{"formula": "orthorhombic Ca₂PF", "sg": "Pmmn, #59", "case": "under biaxial strain of +1% in the (001) plane", "xc": "r2SCAN+D3(BJ)", "average volume per atom [Å^3/atom]": 21.1}
{"formula": "trigonal HfNb₃Ti₂N₆", "sg": "P3m1, #156", "xc": "r2SCAN", "average volume per atom [Å^3/atom]": 10.4}
{"formula": "Sc4Y3N7", "sg": "Immm", "xc": "PET-OMat-S+D3(BJ) (machine-learned potential)", "wavenumber of the lowest-lying optical phonon at the Brillouin zone centre (negative if imaginary) [1/cm]": 111.5, "mean phonon thermal conductivity κph at a temperature of 300 K [W m⁻¹ K⁻¹]": 9.923, "direction-averaged lattice contribution to the thermal conductivity at 300 K with every element isotopically pure [W m⁻¹ K⁻¹]": 9.925}
{"formula": "orthorhombic Ba₂Ac₂O₄IBr", "sg": "Amm2, #38", "xc": "BEEF-vdW", "B0 [GPa]": 30}
{"formula": "orthorhombic Cs₂V₂Br₅Cl", "sg": "Amm2, #38", "xc": "HSE06", "remark": "not the ground state", "formation enthalpy [eV atom⁻¹]": -1.84}
{"formula": "orthorhombic BeCdSeTe", "sg": "Pmm2, #25", "xc": "r2SCAN", "computed Eg^dir [eV]": 1.470}
{"formula": "PbSiTe3", "sg": "P-31m", "xc": "r2SCAN+rVV10", "formation enthalpy [eV atom⁻¹]": -0.20}
{"formula": "Mo2InC", "sg": "R3m", "xc": "PET-MAD-S 1.6 (machine-learned potential)", "GH [GPa]": 82.85, "VRH Young's modulus [GPa]": 214.1, "elastic modulus C11 [GPa]": 265.3, "elastic modulus C12 [GPa]": 116.1, "elastic modulus C13 [GPa]": 112.6, "elastic modulus C33 [GPa]": 337.8}